Computed values

We ran r2SCAN on Cu1 Nb1 Ti1 (P4/nmm, No. 129) and found that its shear modulus is 52 GPa and its elastic modulus (E) is 139 GPa. We ran r²SCANh on two-layer pseudowollastonite (CaSiO₃) (C2/c, No. 15) and found that its enthalpy of formation is -3.3 eV per atom. When CaSiO3 (C2/c) is measured, the formation enthalpy is -377.4 kcal/mol (α (pseudowollastonite), 298 K). When Pt2 Se2 Y7 (Imm2, No. 44) is calculated with Boltzmann equation in r²SCAN+rVV10 (remark: without scattering by electrons; metallic, and in good metals electrons carry most of the heat; the lattice part leaves out scattering by electrons, so may be too high), the ratio of κL in the most conductive direction to that in the least conductive at 300 K (Boltzmann transport, r²SCAN) is 1.76, the r2SCAN BTE phonon thermal conductivity κph in the direction of poorest heat conduction at 300 K is 1.04 W/m·K and the r²SCAN+rVV10 κl,avg at T = 300 K is 1.36 W/m·K. When C1 Zn1 Zr3 (Cmcm, No. 63) is calculated with r2SCAN, the ρ(300 K) for 8 nm × 8 nm wire (r2SCAN, SOC-corrected where applicable) is 41.7 μΩ·cm, the electron Drude lifetime τD at T = 300 K from r2SCAN, with spin–orbit correction if any is 8.1 fs, the electrical resistivity due to phonon scattering at 77 K in the Ziman approximation, using r2SCAN with any correction for spin-orbit interaction is 9.62 μΩ·cm, the plasma frequency ωp (r²SCAN, with any spin-orbit correction) is 3.15 eV, the temperature coefficient of the phonon-limited resistivity at 300 K (r2SCAN, with any spin-orbit correction) is 0.371 % per K and the resistivity anisotropy ρ_max/ρ_min is 2.79. We ran r2SCAN on FeCo6 (R-3) and found that its enthalpy of formation is 0.0 eV per atom. We ran rev-vdW-DF2 on (NO2)SbF6 (Cmmm) and found that its magnetization M is 0.0 Bohr magnetons per atom. When B6 Rh9 Y2 (P6/mmm, No. 191) is calculated with r2SCAN, the electron–phonon coupling constant times mean square phonon energy (r2SCAN, including any spin–orbit correction) is 203 meV² and the α²F-weighted log-average phonon energy from r2SCAN, including any correction for SOC is 22.9 meV. We ran r²SCAN, from the Fermi surface on Nb4 Ru1 (C2/m, No. 12) and found that its average plasma frequency is 5.88 eV. We ran DD-RSH-CAM on Ga1 O3 Tm1 (P6₃cm, No. 185) (remark: 4f levels left out) and found that its calculated bandgap energy is 6.1 eV. We ran r2SCAN on Li1 Ni2 Si1 (Fm3̄m, No. 225) and found that its transport spin polarization (negative if minority spins dominate) is 0.00 %, its lowest intraband plasma frequency over all polarization directions is 6.96 eV, its largest principal value of the plasma frequency tensor is 6.96 eV, its resistivity–mean free path product is 6.3 10⁻¹⁶ Ω m², its ρλ along the best axis is 6.3 10⁻¹⁶ Ω m² and its resistivity–mean free path product along the least favorable axis is 6.3 10⁻¹⁶ Ω m². We ran r2SCAN on B6 Co21 Zr2 (Fm3̄m, No. 225) and found that its energy width of the hyperbolic regime is 0.00 eV, its lowest plasma energy Ep over electric-field directions is 2.76 eV, its second-largest principal plasma energy ħω_p as a fraction of the largest is 1 and its reflectance contrast between polarisations at 555 nm is 0 points. When double perovskite Sr₂YNbO₆ is calculated with r2SCAN, the κ_lat along the a axis at 300 K from the phonon Boltzmann equation in r2SCAN is 2.79 W/m·K, the b-axis κl at T = 300 K obtained by solving the BTE with the r²SCAN functional is 2.72 W/m·K, the r2SCAN BTE lattice thermal conductivity along c at 300 K is 2.85 W/m·K, the phonon mean free path at which the normalized cumulative κL reaches 0.5 (BTE with r2SCAN, T = 300 K) is 24.0 nm, the average lattice thermal conductivity κL at 300 K without isotope scattering (Boltzmann transport equation, r2SCAN) is 2.84 W/m·K and the proportion of heat-carrying phonon scattering due to four-phonon interactions in an r2SCAN BTE calculation at 300 K is 11.0 %.